Calculated properties

crystal & symmetry & system & method & result \\
\hline
tetragonal Pb₂HfNbO₆ & P4/mmm & under biaxial strain of +2.25% in the (100) plane & CHGNet 0.3.0 (machine-learned potential) & strain energy E_s 11.28 meV per atom; average in-plane stress (σ_xx + σ_yy)/2 (tensile > 0) 5.631 GPa \\
rhombohedral ordered ZnSn₀.₅Si₀.₅O₃ & R3 & under biaxial strain of +1% in the (0001) plane & PBE & unit-cell edge length a 5.186 Å; lattice parameter c 13.88 Å; density ρ 5.755 g/cm^3; average nearest-neighbor distance 1.899 Å; shortest center-to-vertex distance in the Si coordination polyhedron 1.800 Å; distance from silicon to the furthest atom in its first coordination sphere 1.884 Å \\